Calculated properties

According to r2SCAN meta-GGA, the point defect Si_Al in TaAlPb2O6 [R-3] (sublattice concentration 1/4) (remark: doubtful: the moment doesn't fit the electron count, so bands are partly filled on this k-mesh) has a net spin moment of the cell of 0.778 μB and a largest spin moment on one atom of 0.094 μB.

At the LDA+U level, Ga substituting for Ni in Rb2CaNiF6 [Fm-3m] (1 in 4) shows a net spin moment of the cell of 5 μB and a largest spin moment on one atom of 1.575 μB.

According to r2SCAN meta-GGA, Fe substituting for Ga in wurtzite GaP [P63mc] (1 in 18) has a net spin moment of the cell of 5.002 μB and a largest spin moment on one atom of 3.568 μB.

At the DFT (PBEsol) level, Pb substituting for Ga in BaSr2GaO4F [I4/mcm] (1 in 4) shows a net spin moment of the cell of 1 μB and a largest spin moment on one atom of 0.171 μB.

According to DFT (PBEsol), the point defect Mn_Cd in Cd2GeAs4 [Pnma] (sublattice concentration 1/8) (remark: doubtful: the moment doesn't fit the electron count, so bands are partly filled on this k-mesh) has a net spin moment of the cell of 4.889 μB and a largest spin moment on one atom of 4.009 μB.

At the rev-vdW-DF2+U level, the point defect Al_Fe (site 1 of 2) in Fe2Cs6O5 [Cm] (sublattice concentration 1/4) shows a net spin moment of the cell of 3 μB and a largest spin moment on one atom of 3.603 μB.

At the rVV10 level, the point defect Ga_Sn in SnZr2HfSe8 [P-3m1] (sublattice concentration 1/4) (remark: doubtful: the moment doesn't fit the electron count, so bands are partly filled on this k-mesh) shows a net spin moment of the cell of 0.778 μB and a largest spin moment on one atom of 0.084 μB.

At the HLE17 level, the point defect Pt_Ir in IrCs3O4 [I4/mmm] (sublattice concentration 1/4) shows a net spin moment of the cell of 9.01 μB and a largest spin moment on one atom of 0.930 μB.

According to DFT-LDA, the point defect Sc_Mg in VMgI4 [R-3m] (sublattice concentration 1/4) has a net spin moment of the cell of 13 μB and a largest spin moment on one atom of 2.571 μB.

At the r2SCAN+rVV10 level, the point defect Cr_Bi in Bi2O2Se (bismuth oxyselenide) [I4/mmm] (sublattice concentration 1/10) shows a net spin moment of the cell of 3 μB.

At the r2SCAN meta-GGA level, the point defect Ge_Al (4-fold site) in Ca2Al2O5 (C2A) [Fmmm] (sublattice concentration 1/8) shows a net spin moment of the cell of 1 μB and a largest spin moment on one atom of 0.184 μB.

At the mTASK level, Ru substituting for Rh in InRhF6 [R-3] (1 in 4) shows a net spin moment of the cell of 1 μB and a largest spin moment on one atom of 0.931 μB.

According to r2SCAN+rVV10, the point defect Ta_Hf in Al2CoHf [P4/mmm] (sublattice concentration 1/8) (remark: doubtful) has a net spin moment of the cell of 5.989 μB.

According to r2SCAN meta-GGA, the point defect V_Zn^{0} (site 1 of 2) in Zn2MgTe3 [Cmc21] (supercell size: 24 atoms) (remark: doubtful: the moment doesn't fit the electron count, so bands are partly filled on this k-mesh) has a net spin moment of the cell of 1.443 μB and a largest spin moment on one atom of 0.220 μB.

According to AM05, the point defect Fe_In (site 3 of 4) in In4NP2As [P1] (sublattice concentration 1/16) (remark: doubtful: the moment doesn't fit the electron count, so bands are partly filled on this k-mesh) has a net spin moment of the cell of 4.769 μB and a largest spin moment on one atom of 3.575 μB.

According to DFT-LDA, the point defect Zn_Sn in pyrite-type stannic oxide [Pa-3] (sublattice concentration 1/16) has a net spin moment of the cell of 2 μB and a largest spin moment on one atom of 0.185 μB.

According to HSEsol, the point defect Fe_Ta in rock-salt tantalum monocarbide [Fm-3m] (sublattice concentration 1/16) (remark: doubtful) has a net spin moment of the cell of 4.134 μB.

According to PBEsol+SOC, the point defect Co_Ni in rhombohedral NiMnLa2O6 [R-3] (sublattice concentration 1/4) has a net spin moment of the cell of 20.96 μB, a largest spin moment on one atom of 2.848 μB and a largest orbital moment on one atom, in size of 0.609 μB.

At the WC level, the point defect V_Br^{0} (site 4 of 4) in ferroelectric α-dipotassium tetrabromozincate [P21] (supercell size: 28 atoms) shows a net spin moment of the cell of 1 μB and a largest spin moment on one atom of 0.624 μB.

According to r2SCAN meta-GGA, a neutral K vacancy (site 1 of 2) in K3CoN6O12 [Fm-3] (44-atom cell) has a net spin moment of the cell of 1 μB and a largest spin moment on one atom of 0.080 μB.

At the DFT (PBEsol) level, a neutral Bi interstitial in Na3Ba3SbBi2 [P31m] (27-atom cell) (remark: doubtful) shows a net spin moment of the cell of 0.233 μB and a largest spin moment on one atom of 0.030 μB.

According to LMBJ, Ge substituting for In in Li2InGaS4 [I-4] (1 in 4) has a net spin moment of the cell of 1 μB and a largest spin moment on one atom of 0.187 μB.

At the r2SCAN meta-GGA level, the point defect V_Ni^{0} (site 3 of 4) in Sn2InNi9 [P4/mmm] (supercell size: 48 atoms) (remark: doubtful: two programs disagree under PBEsol) shows a net spin moment of the cell of 5.121 μB.

According to HSE06 hybrid DFT, the point defect Cd_Bi in a sheet of ordered BiSbS1.5Te1.5 (sublattice concentration 1/4) (remark: doubtful) has a net spin moment of the cell of 1 μB.